First-principles data

Task: estimate the PBEsol (partly with r2SCAN force constants) + T-matrix and Boltzmann transport result for B on Ga's site in ZnInGaO4 in R3m (ordered model, neutral, 1e20 defects/cm³) (remark: the same calculation in r2SCAN missed its lab check; the real, disordered material conducts heat much less well).
Answer: average phonon-defect relaxation rate 1/τ at 1 THz, force-constant change only 0.31 ns⁻¹ and average phonon-defect relaxation rate 1/τ at 1.5 THz, force-constant change only 2.2 ns⁻¹

Q: What does HSE06 (partly with r2SCAN force constants) + T-matrix and Boltzmann transport give for Feᵢ in c-BN (q = +1, 1 unpaired spin, defect density 1e20 cm⁻³, without phonon-carrier scattering) (remark: the same calculation in r2SCAN missed its lab check on dopants that give free carriers; the defect's scattering is probably a little low; leaves out scattering by the defect's spin or reorientation; from a small supercell, whose images affect the defect strongly; rough, as a distortion around the defect is nearly unstable)?
A: The average phonon-defect relaxation rate 1/τ at 3 THz, force-constant change only is 7.4 ns⁻¹, the average phonon-defect relaxation rate 1/τ at 4 THz, force-constant change only is 48 ns⁻¹, the average phonon-defect relaxation rate 1/τ at 6 THz, force-constant change only is 390 ns⁻¹, the average phonon-defect relaxation rate 1/τ at 8 THz, force-constant change only is 430 ns⁻¹, the average phonon-defect relaxation rate 1/τ at 12 THz, force-constant change only is 220 ns⁻¹ and the average phonon-defect relaxation rate 1/τ at 16 THz, force-constant change only is 170 ns⁻¹.

Task: estimate the r2SCAN + T-matrix and Boltzmann transport result for Si on O's site in β-Ga2O3 in C2/m (threefold (two tetrahedral Ga neighbors) O site, neutral, Si relaxed off the site, 1e20 defects/cm³) (remark: this method missed its lab check).
Answer: average phonon-defect relaxation rate 1/τ at 1.5 THz, force-constant change only 2.7 ns⁻¹, average phonon-defect relaxation rate 1/τ at 2 THz, force-constant change only 13 ns⁻¹, average phonon-defect relaxation rate 1/τ at 3 THz, force-constant change only 120 ns⁻¹, average phonon-defect relaxation rate 1/τ at 4 THz, force-constant change only 120 ns⁻¹ and average phonon-defect relaxation rate 1/τ at 6 THz, force-constant change only 130 ns⁻¹

Task: estimate the PBEsol (partly with r2SCAN force constants) + T-matrix and Boltzmann transport result for S_O in rutile O₂Sn in P4₂/mnm (N_defect = 1E+20 cm-3, zero defect charge) (remark: the same calculation in r2SCAN missed its lab check).
Answer: average phonon-defect relaxation rate 1/τ at 1.5 THz, force-constant change only 0.90 ns⁻¹, average phonon-defect relaxation rate 1/τ at 2 THz, force-constant change only 4.0 ns⁻¹, average phonon-defect relaxation rate 1/τ at 3 THz, force-constant change only 58 ns⁻¹, average phonon-defect relaxation rate 1/τ at 4 THz, force-constant change only 53 ns⁻¹, average phonon-defect relaxation rate 1/τ at 6 THz, force-constant change only 71 ns⁻¹ and average phonon-defect relaxation rate 1/τ at 8 THz, force-constant change only 83 ns⁻¹

Task: estimate the r2SCAN + T-matrix and Boltzmann transport result for F_Se in zincblende SeZn in F4̄3m (off-centre F configuration, q = +1, n_def = 1 × 10^20 cm^-3, phonon–electron scattering omitted) (remark: this method missed its lab check on dopants that give free carriers; the defect's scattering is probably a little low; rough, as a distortion around the defect is nearly unstable).
Answer: average phonon-defect relaxation rate 1/τ at 0.5 THz, force-constant change only 0.73 ns⁻¹, average phonon-defect relaxation rate 1/τ at 1 THz, force-constant change only 88 ns⁻¹, average phonon-defect relaxation rate 1/τ at 1.5 THz, force-constant change only 75 ns⁻¹, average phonon-defect relaxation rate 1/τ at 2 THz, force-constant change only 54 ns⁻¹ and average phonon-defect relaxation rate 1/τ at 3 THz, force-constant change only 59 ns⁻¹

Task: estimate the HSE06 (partly with r2SCAN force constants) + T-matrix and Boltzmann transport result for F_P in zincblende BP (q = -1, S = 1/2, F relaxed off-site, no electron-phonon scattering, defect density 1e20 cm⁻³) (remark: the same calculation in r2SCAN missed its lab check on dopants that give free carriers; leaves out scattering by the defect's spin or reorientation; from a small supercell, whose images affect the defect strongly).
Answer: average phonon-defect relaxation rate 1/τ at 1.5 THz, force-constant change only 0.21 ns⁻¹, average phonon-defect relaxation rate 1/τ at 2 THz, force-constant change only 0.72 ns⁻¹, average phonon-defect relaxation rate 1/τ at 3 THz, force-constant change only 6.7 ns⁻¹, average phonon-defect relaxation rate 1/τ at 4 THz, force-constant change only 240 ns⁻¹, average phonon-defect relaxation rate 1/τ at 6 THz, force-constant change only 140 ns⁻¹ and average phonon-defect relaxation rate 1/τ at 8 THz, force-constant change only 140 ns⁻¹

Q: What does HSE06 (partly with r2SCAN force constants) + T-matrix and Boltzmann transport give for Cu_Zn in wurtzite OZn (charge state +1, 2 unpaired electrons, free-carrier scattering neglected, defect concentration 1 × 10²⁰ cm⁻³) (remark: the same calculation in r2SCAN missed its lab check on dopants that give free carriers; the defect's scattering is probably a little low; leaves out scattering by the defect's spin or reorientation; the change in the bonds probably reaches beyond the atoms calculated; from a small supercell, whose images affect the defect strongly)?
A: The average phonon-defect relaxation rate 1/τ at 1.5 THz, force-constant change only is 10 ns⁻¹, the average phonon-defect relaxation rate 1/τ at 2 THz, force-constant change only is 36 ns⁻¹, the average phonon-defect relaxation rate 1/τ at 3 THz, force-constant change only is 30 ns⁻¹ and the average phonon-defect relaxation rate 1/τ at 4 THz, force-constant change only is 28 ns⁻¹.

Q: What does HSE06 (partly with r2SCAN force constants) + T-matrix and Boltzmann transport give for Ga_Si in β-N₄Si₃ (charge-neutral paramagnetic centers with 1 unpaired electron, N_def = 1×10^20 cm^-3) (remark: the same calculation in r2SCAN missed its lab check; leaves out scattering by the defect's spin or reorientation; this method makes the pure crystal's conductivity far too high)?
A: The average phonon-defect relaxation rate 1/τ at 2 THz, force-constant change only is 0.63 ns⁻¹, the average phonon-defect relaxation rate 1/τ at 3 THz, force-constant change only is 7.9 ns⁻¹, the average phonon-defect relaxation rate 1/τ at 4 THz, force-constant change only is 12 ns⁻¹, the average phonon-defect relaxation rate 1/τ at 6 THz, force-constant change only is 95 ns⁻¹, the average phonon-defect relaxation rate 1/τ at 8 THz, force-constant change only is 150 ns⁻¹ and the average phonon-defect relaxation rate 1/τ at 12 THz, force-constant change only is 120 ns⁻¹.

Q: What does r2SCAN + T-matrix and Boltzmann transport give for W_Al in cubic AlSb (charge state +1, 2 unpaired electrons, free-carrier scattering neglected, defect concentration 1 × 10²⁰ cm⁻³) (remark: this method missed its lab check on dopants that give free carriers; the defect's scattering is probably a little low; leaves out scattering by the defect's spin or reorientation)?
A: The average phonon-defect relaxation rate 1/τ at 0.5 THz, force-constant change only is 0.039 ns⁻¹, the average phonon-defect relaxation rate 1/τ at 1 THz, force-constant change only is 0.68 ns⁻¹, the average phonon-defect relaxation rate 1/τ at 1.5 THz, force-constant change only is 5.5 ns⁻¹, the average phonon-defect relaxation rate 1/τ at 2 THz, force-constant change only is 17 ns⁻¹ and the average phonon-defect relaxation rate 1/τ at 3 THz, force-constant change only is 34 ns⁻¹.